{"compound": "low-temperature Co3Sn2", "method": "r2SCAN", "formation energy per atom [eV atom⁻¹]": 0.1, "experiment": "Co3Sn2 (NiAs type, P63/mmc): formation enthalpy = -56.4 kJ/mol (298 K)"}
{"compound": "O6SbWY", "space_group": "#19", "method": "HSE06", "formation energy per atom [eV atom⁻¹]": -2.4}
{"compound": "Ba13W10O39", "space_group": "R-3m", "method": "r2SCAN", "formation energy per atom [eV atom⁻¹]": -2.8}
{"compound": "N6Zr5", "space_group": "#194", "method": "r2SCAN", "formation energy per atom [eV atom⁻¹]": -1.6}
{"compound": "AsF10KNaSb", "space_group": "#2", "method": "r2SCAN+rVV10", "formation energy per atom [eV atom⁻¹]": -2.7}
{"compound": "KC3H", "space_group": "#74", "method": "r2SCAN", "formation energy per atom [eV atom⁻¹]": 0.1}
{"compound": "CsScSe2", "space_group": "#166", "method": "HSE06", "formation energy per atom [eV atom⁻¹]": -1.8}
{"compound": "C2Mn3", "space_group": "#167", "method": "r2SCAN", "formation energy per atom [eV atom⁻¹]": 0.0}
{"compound": "MgMnSi", "space_group": "#129", "method": "r2SCAN", "formation energy per atom [eV atom⁻¹]": -0.2}
{"compound": "NaBaInS3", "space_group": "Cmcm", "method": "r2SCAN+rVV10", "formation energy per atom [eV atom⁻¹]": -1.4}
{"compound": "Co5Ni2Pt5", "space_group": "#2", "method": "r2SCAN", "formation energy per atom [eV atom⁻¹]": -0.1}
{"compound": "N9Sc2Ti6W", "space_group": "#1", "method": "r2SCAN", "formation energy per atom [eV atom⁻¹]": -1.8}
{"compound": "Na11S16Sb3", "space_group": "#1", "method": "r2SCAN", "formation energy per atom [eV atom⁻¹]": -0.9}
{"compound": "C2SiTi4", "space_group": "#63", "method": "r2SCAN", "formation energy per atom [eV atom⁻¹]": -0.9}
{"compound": "Cs2LiGe3Sb", "space_group": "P213", "method": "r2SCAN", "formation energy per atom [eV atom⁻¹]": -0.4}
{"compound": "La8ZnGa16O35", "space_group": "C2/m", "method": "HSE06", "formation energy per atom [eV atom⁻¹]": -2.3}
{"compound": "Ag23As7HgO32S", "space_group": "#1", "system": "without spin polarization", "method": "HSE06", "formation energy per atom [eV atom⁻¹]": -0.7}
{"compound": "CdGeN2", "space_group": "#33", "method": "r2SCANh", "formation energy per atom [eV atom⁻¹]": -0.1}
{"compound": "Ba3C3CoN3", "space_group": "#176", "method": "r2SCAN", "formation energy per atom [eV atom⁻¹]": -0.7}
{"compound": "LiNa2Pd2", "space_group": "#139", "method": "r2SCAN", "formation energy per atom [eV atom⁻¹]": -0.1}
{"compound": "CdK2P2Zn", "space_group": "#59", "method": "r2SCAN", "formation energy per atom [eV atom⁻¹]": -0.5}
{"compound": "F8NiSn", "space_group": "#2", "method": "r2SCAN+rVV10", "formation energy per atom [eV atom⁻¹]": -2.1}
{"compound": "Al18Ga4Mg2Na2NiO41Ti2", "space_group": "#8", "method": "r2SCAN", "formation energy per atom [eV atom⁻¹]": -3.0}
{"compound": "InAsS", "space_group": "P3m1", "method": "optB86b-vdW", "formation energy per atom [eV atom⁻¹]": -0.3}
{"compound": "CsBa6HfRu4O18", "space_group": "P-3m1", "method": "r2SCAN+rVV10", "formation energy per atom [eV atom⁻¹]": -2.4}
{"compound": "BaLa2GeSe2", "space_group": "Cmcm", "method": "r2SCAN+rVV10", "formation energy per atom [eV atom⁻¹]": -1.8}
{"compound": "Au3Mg4Na3O12Sb2", "space_group": "#12", "method": "r2SCAN", "formation energy per atom [eV atom⁻¹]": -1.9}
{"compound": "As6BiGa9Ge2", "space_group": "#44", "method": "r2SCAN", "formation energy per atom [eV atom⁻¹]": -0.2}
{"compound": "BiAlF6", "space_group": "R-3", "method": "r2SCAN", "formation energy per atom [eV atom⁻¹]": -3.1}
{"compound": "Ga15O48PdY16", "space_group": "#2", "method": "r2SCANh", "formation energy per atom [eV atom⁻¹]": -3.0}
{"compound": "Hf2CN", "space_group": "I41/amd", "method": "r2SCAN", "formation energy per atom [eV atom⁻¹]": -1.6}
{"compound": "ORu3Tc", "space_group": "#164", "method": "r2SCAN", "formation energy per atom [eV atom⁻¹]": -0.5}